r²SCAN gives PbN3Cl (P21/m, #11) a lowest zone-centre optic mode frequency (negative when imaginary) of 27.68 1/cm, an orientationally averaged electronic relative permittivity εr,∞ of 4.859 and a static refractive index n(0) averaged over directions of 2.204.